First-principles data

wurtzite AlN doped with 25% B on the cation sites, with the dopants aligned in continuous columns along the c axis, supercell of Al36B12N48, σ_ij = 0 for all components
functional: DFT (r2SCAN)
remark: the same calculation in HSE06 missed its lab check
computed E_gap (counting any defect levels): 5.11 eV

zinc-blende CdS (#216), Co in an interstitial position (Co_i)
functional: hybrid DFT (HSE06)
remark: a lower state may be missing; a further charge may be stable; this method missed its lab check
maximum stable charge state, q_max: 2 e
lowest stable defect charge state: 0.00 e

scandium ruthenium carbide (ScRu3C) (#221), crystal structure from r2SCAN
functional: r2SCAN with spin–orbit coupling
ρ₀ × λ, isotropic constant electron mean free path: 13.1 ×10⁻¹⁶ Ω m²

the reaction SiH2Cl2* → SiH2Cl* + Cl* on Si-terminated CoSi2(111) precovered with 16.1 Si per nm², 1.12 nm² cell
functional: optB88-vdW//rev-vdW-DF2
remark: not checked against measurements
reaction energy at infinite separation of the adsorbed species: -0.84 eV